Simulation summary

DFT-PBEsol predicts that In substituting for V (10-fold site) in SrV3O7 (Pmmn) (1 in 12) has a total magnetic moment per cell of 8 μ_B and a max. atomic spin moment ms of 0.712 μ_B. DFT (LDA) gives the point defect Cu_Co in CoMoNbTi (F-43m) (1-in-8 replacement) (remark: doubtful) a total magnetic moment per cell of 0.003 μ_B. BLYP gives the neutral point defect V_Al in Al3CrZn2O8 (R-3m) (28-site supercell) a total magnetic moment per cell of 3 μ_B and a max. atomic spin moment ms of 1.607 μ_B. DFT (r2SCAN) gives the neutral point defect N_i in CeBaN2 (P63/mmc) (32-site supercell) a total magnetic moment per cell of 1 μ_B and a max. atomic spin moment ms of 0.193 μ_B. DD-r²SCANH gives a neutral Ga vacancy (site 2 of 3) in InGa6P7 (P1) (28-atom cell) (remark: doubtful) a total magnetic moment per cell of 1 μ_B. DFT (LDA) gives the point defect H_O (site 1 of 3) in theta-Al2O3 (2.78% H-doped) a total magnetic moment per cell of 1 μ_B and a max. atomic spin moment ms of 0.678 μ_B. r²SCAN+rVV10 predicts that the neutral point defect V_Fe (site 2 of 2) in Fe2LaSi (R3m) (32-site supercell) (remark: doubtful) has a total magnetic moment per cell of 28.39 μ_B. DFT (LDA) predicts that the point defect Pb_Tl (6-fold site) in MoTl2O4 (C2) (1-in-8 replacement) (remark: doubtful: the moment doesn't fit the electron count, so bands are partly filled on this k-mesh) has a total magnetic moment per cell of 0.560 μ_B and a max. atomic spin moment ms of 0.188 μ_B. DFT (r2SCAN) predicts that a neutral Al vacancy (site 1 of 4) in Ga3Al4P6As (Cm) (28-atom cell) (remark: doubtful: the moment doesn't fit the electron count, so bands are partly filled on this k-mesh) has a total magnetic moment per cell of 1.667 μ_B and a max. atomic spin moment ms of 0.393 μ_B. r²SCAN+rVV10 predicts that the point defect Pb_Ag in Ag4SSe (P4mm) (1-in-16 replacement) (remark: doubtful: the moment doesn't fit the electron count, so bands are partly filled on this k-mesh) has a total magnetic moment per cell of 0.778 μ_B and a max. atomic spin moment ms of 0.143 μ_B. hybrid DFT (HSE06) predicts that La substituting for Ba (site 2 of 2) in Ba3NbFe2O9 (P-3m1) (11.1% La) has a total magnetic moment per cell of 28 μ_B and a max. atomic spin moment ms of 4.112 μ_B. HSEsol gives V substituting for Sn in NbSnS2Se2 (P-3m1) (1 in 4) (remark: doubtful) a total magnetic moment per cell of 2.8 μ_B. HSE06+D3(BJ) gives the neutral point defect In_Se (site 4 of 4) in In3Se2S (P3m1) (48-site supercell) (remark: doubtful) a total magnetic moment per cell of 1 μ_B. TASK gives the point defect Pt_Fe in R-phase FeBiO3 (1-in-8 replacement) a total magnetic moment per cell of 4 μ_B and a max. atomic spin moment ms of 4.130 μ_B. DFT-PBEsol gives a neutral V vacancy in scheelite-type ScVO4 (I41/a) (24-atom cell) a total magnetic moment per cell of 5 μ_B and a max. atomic spin moment ms of 0.895 μ_B. hybrid DFT (HSE06) gives a substitutional B impurity at the Zn site (site 2 of 4) in ordered ZnS0.75Se0.25 (Pmc21, No. 26) (1/16 substitution) (remark: doubtful) a total magnetic moment per cell of 0.500 μ_B and a max. atomic spin moment ms of 0.086 μ_B. HSE06+D3(BJ) predicts that the point defect Sb_Sn (site 3 of 3) in Sn3TiS6Se2 (P3m1) (1-in-12 replacement) (remark: doubtful) has a total magnetic moment per cell of 0.457 μ_B and a max. atomic spin moment ms of 0.100 μ_B. r²SCAN+rVV10 predicts that the point defect Cu_In in spinel In2CdO4 (1-in-8 replacement) has a total magnetic moment per cell of 2 μ_B and a max. atomic spin moment ms of 1.010 μ_B. AM05 predicts that the point defect Y_V in VLuO4 (C2/c) (1-in-4 replacement) has a total magnetic moment per cell of 2 μ_B and a max. atomic spin moment ms of 0.480 μ_B. DFT-PBEsol gives the neutral point defect V_Rh in a sheet of GaRhSe3 (20-site supercell) (remark: doubtful: the cell, or its vacuum, may be too small for this result) a total magnetic moment per cell of 0.105 μ_B and a max. atomic spin moment ms of 0.021 μ_B. DFT (r2SCAN) predicts that Mo substituting for Cr in CrRh7 (Fm-3m) (1 in 4) (remark: doubtful) has a total magnetic moment per cell of 7.001 μ_B. DFT-PBEsol predicts that Al substituting for B in Sc2VIr5B2 (P4/mbm) (1 in 8) (remark: doubtful) has a total magnetic moment per cell of 0.000 μ_B. DFT (r2SCAN) predicts that Ti substituting for Zn in chalcopyrite ZnGeAs2 (I-42d) (1 in 8) has a total magnetic moment per cell of 2 μ_B and a max. atomic spin moment ms of 1.283 μ_B. r²SCAN+rVV10 gives the point defect La_W in 2H-WS2 (1-in-8 replacement) (remark: doubtful: the moment doesn't fit the electron count, so bands are partly filled on this k-mesh) a total magnetic moment per cell of 2.875 μ_B and a max. atomic spin moment ms of 0.427 μ_B. hybrid DFT (HSE06) predicts that the point defect As_Se (next to 4 Zn) in Zn2Cd2SSe3 (R3m) (1-in-12 replacement) (remark: doubtful) has a total magnetic moment per cell of 0.000 μ_B and a max. atomic spin moment ms of 0.000 μ_B. DFT (r2SCAN) gives the point defect Os_Co in NiCoCa2N2 (Pmmm) (1-in-4 replacement) (remark: doubtful) a total magnetic moment per cell of 5.7 μ_B. r²SCAN+D4 predicts that the neutral point defect V_Cs in BaCs2I4 (C2/m) (28-site supercell) (remark: doubtful: the moment doesn't fit the electron count, so bands are partly filled on this k-mesh) has a total magnetic moment per cell of 0.500 μ_B and a max. atomic spin moment ms of 0.159 μ_B. MS0 predicts that the point defect N_S (site 6 of 8) in Sn3TiS8 (P3m1) (1-in-24 replacement) has a total magnetic moment per cell of 1 μ_B and a max. atomic spin moment ms of 0.561 μ_B. DFT (LDA) predicts that Pb substituting for In in NaAg2InCl6 (R3) (1 in 4) (remark: doubtful) has a total magnetic moment per cell of 0.000 μ_B and a max. atomic spin moment ms of 0.000 μ_B. DFT (r2SCAN) gives the point defect Te_Si (site 2 of 3) in open-framework Si (Si24) (Cmcm) (1-in-36 replacement) (remark: doubtful) a total magnetic moment per cell of 0.222 μ_B and a max. atomic spin moment ms of 0.036 μ_B. SCAN gives In substituting for Ca in SrCa2O3 (P-3m1) (1 in 8) a total magnetic moment per cell of 0.998 μ_B and a max. atomic spin moment ms of 0.311 μ_B. r²SCAN+rVV10 gives the point defect Cd_Na in Ag2ThNa2Se4 (C2/m) (1-in-8 replacement) a total magnetic moment per cell of 0.926 μ_B and a max. atomic spin moment ms of 0.266 μ_B.